Computed values

ZrTi2Sb [Cmcm]
functional: r²SCAN
density ρ: 6.41 g/cm3
decomposition energy ΔE_d (compound minus competing phases): -30 meV per atom
cohesion energy: 4.98 eV per atom
D(E_F): 0.51 per eV per atom

P63/mmc AuSn(10-10) on P-3m1 La2O2S(0001)
functional: r2SCAN+rVV10
remark: this method failed a lab check: work of separation
ideal work of separation (W_sep): 0.578 J/m²

hexagonal Mg(0001) on top of cubic Li2AgSb(110)
functional: r2SCAN+rVV10
minimum distance across the interface d_min: 2.72 Å
interfacial dipole energy: 0.0199 eV

Fm-3m Na2S(111) on Pnnm FeAs2(010)
functional: r2SCAN+rVV10 with HSE06 band edges
VBO (Na2S relative to FeAs2): 0.180 eV
CBO (Na2S relative to FeAs2): 2.44 eV

GaN/Ga0.6875Al0.3125N on a (10−10) GaN substrate
functional: HSE06 with spin–orbit coupling
remark: this method failed a lab check: barrier for holes
VBO (GaN relative to Ga0.6875Al0.3125N): 0.180 eV

Cr(110) on YTaO4(010) (M′-fergusonite structure)
functional: r2SCAN+rVV10 with HSE06 band edges
E_c − E_F at the interface: 1.15 eV

R-3m NaScO2(0001) on Fd-3m Si(110), fit 3
functional: r2SCAN+rVV10
ideal work of separation (W_sep): 0.545 J/m²
minimum distance across the interface d_min: 2.94 Å
interfacial dipole energy: -3.27 eV

delafossite PtCoO2(0001) on top of rhombohedral MgTiO3(0001), coincidence cell 3
functional: r2SCAN+rVV10
remark: this method failed a lab check: work of separation
ideal work of separation (W_sep): 1.81 J/m²

cubic Bi4Si3O12(110)/tetragonal HfO2(100) interface
functional: r2SCAN+rVV10 with HSE06 band edges
VBO (Bi4Si3O12 relative to HfO2): 0.105 eV
CBO (Bi4Si3O12 relative to HfO2): -1.37 eV

Pd(110) contact to single-layer WSi2N4
functional: r2SCAN+rVV10
work of separation without relaxation: 0.749 J/m²
interlayer distance: 2.35 Å
contact work function: 4.91 eV
change in vacuum level upon adsorption of the 2D material: -1.01 eV

F-43m CdTe(100) on Cmcm SnSe(010)
functional: r2SCAN+rVV10 with HSE06 band edges
VBO (CdTe relative to SnSe): -0.382 eV
CBO (CdTe relative to SnSe): 0.420 eV

WTeS on MoSSe
functional: HSE06 with r2SCAN's spin-orbit shift
computed bandgap of MoSSe: 1.94 eV
computed bandgap of WTeS: 1.65 eV

Fm-3m NbN(100) on C2/m As2Te3(001)
functional: r2SCAN+rVV10
minimum distance across the interface d_min: 2.72 Å
interfacial dipole energy: -1.41 eV

rhombohedral TlBiTe2(0001)/InSe(0001) [P-6m2] interface
functional: r2SCAN+rVV10 with HSE06 band edges
VBO (TlBiTe2 relative to InSe): 1.27 eV
CBO (TlBiTe2 relative to InSe): 0.364 eV

fcc Pt(111)/tetragonal TeO2(101) interface
functional: r2SCAN+rVV10 with HSE06 band edges
remark: this method failed a lab check: a barrier's change between two metals on one substrate
E_c − E_F at the interface: 1.99 eV
E_F − E_v at the interface: 2.14 eV

P63/mcm Hf5Si3(10-11) on Fddd TiSi2(111)
functional: r2SCAN+rVV10
ideal work of separation (W_sep): 3.26 J/m²
minimum distance across the interface d_min: 2.36 Å
junction contact potential: -0.928 eV